Simulation summary

## Zn3BeO4 [Pmn2_1], Li substituting for Be
r2SCAN with HSE06 band edges results
remark: further charges may be stable
(0/1-) charge transition level above the VBM: 0.80 eV
(0/1-) charge transition level below the CBM: 2.68 eV

## Cu2S [P43212], F on S's site
r2SCAN with HSE06 band edges results
remark: further charges may be stable
(1+/1-) charge transition level above the VBM: 1.15 eV
(1+/1-) charge transition level below the CBM: 0.58 eV

## Ba2BiInS5 [Cmc2_1], Pb substituting for Bi
r2SCAN+rVV10 with HSE06 band edges results
(0/1-) charge transition level above the VBM: 0.68 eV
(0/1-) charge transition level below the CBM: 1.59 eV

## AgCuHgSiS4 [I-4], La substituting for Hg
r2SCAN with HSE06 band edges results
(1+/0) charge transition level above the VBM: 1.45 eV
(1+/0) charge transition level below the CBM: 0.01 eV